1. In-Ga-Zn oxide (amorphous, 2:1:2 metal atomic ratio), O atom (neighbours Ga at 1.87 Å (which has 3 O), Ga at 1.97 Å (5 O), Zn at 2.06 Å (4 O), Zn at 2.35 Å (4 O); 2.5 Å from the defect) at an O vacancy (charge +1; the missing O was bonded to 2 Ga and 1 Zn; nearest metals Ga at 1.6 Å, Zn at 2.2 Å, Ga at 2.7 Å, Zn at 2.9 Å and Ga at 3.4 Å): LAK on r²SCAN geometries (remark: not checked against measurements; a learned potential made the glass; this form is never the stable one in HSE06) ¹⁷O isotropic hyperfine coupling constant -46.6 MHz, ¹⁷O hyperfine coupling A_xx (smallest-magnitude principal value) -37.2 MHz, principal value of A(¹⁷O) with the second-largest magnitude -37.8 MHz, largest-magnitude principal value of the ¹⁷O hyperfine tensor -64.9 MHz
2. In-Ga-Zn oxide (amorphous, 3:1:1 metal atomic ratio), O atom (neighbours Ga at 1.86 Å (which has 4 O), Ga at 1.91 Å (3 O), In at 2.07 Å (5 O); 2.64 Å from the defect) at an O vacancy holding one H (charge 0; as H on metal; the missing O was bonded to 3 In and 1 Ga; nearest metals Ga at 1.6 Å, In at 2.3 Å, In at 2.5 Å, In at 3.6 Å and Ga at 3.8 Å): LAK on r²SCAN geometries (remark: not checked against measurements; a learned potential made the glass; it may ionize in a larger cell; this form is never the stable one in HSE06) ¹⁷O isotropic hyperfine coupling constant -132 MHz, ¹⁷O hyperfine coupling A_xx (smallest-magnitude principal value) -122 MHz, principal value of A(¹⁷O) with the second-largest magnitude -122 MHz, largest-magnitude principal value of the ¹⁷O hyperfine tensor -151 MHz
3. amorphous ternary oxide containing indium and zinc in a mole ratio of 5 to 1, O atom (neighbours Zn at 1.90 Å (which has 4 O), Zn at 2.03 Å (4 O), Zn at 2.05 Å (4 O), In at 2.23 Å (6 O); 2.38 Å from the defect) at interstitial H (charge 0; as H on metal; nearest metals Zn at 1.9 Å, Zn at 2.8 Å, Zn at 3.0 Å, In at 3.0 Å and In at 3.1 Å): DFT (r2SCAN) (remark: a learned potential made the glass; this form is never the stable one in HSE06) ¹⁷O isotropic hyperfine coupling constant -43.5 MHz, ¹⁷O hyperfine coupling A_xx (smallest-magnitude principal value) -27.7 MHz, principal value of A(¹⁷O) with the second-largest magnitude -28.2 MHz, largest-magnitude principal value of the ¹⁷O hyperfine tensor -74.7 MHz
4. amorphous ternary oxide containing gallium and zinc in a mole ratio of 1 to 1, O atom (neighbours Ga at 1.82 Å (which has 3 O), Zn at 1.88 Å (4 O), Zn at 1.93 Å (4 O); 3.35 Å from the defect) at an O vacancy (charge +1; the missing O was bonded to 2 Ga and 1 Zn; nearest metals Ga at 1.8 Å, Zn at 2.1 Å, Ga at 2.6 Å, Zn at 3.2 Å and Ga at 3.5 Å): LAK on r²SCAN geometries (remark: not checked against measurements; a learned potential made the glass; this form is never the stable one in HSE06) ¹⁷O isotropic hyperfine coupling constant -51.6 MHz, ¹⁷O hyperfine coupling A_xx (smallest-magnitude principal value) -40.2 MHz, principal value of A(¹⁷O) with the second-largest magnitude -40.3 MHz, largest-magnitude principal value of the ¹⁷O hyperfine tensor -74.3 MHz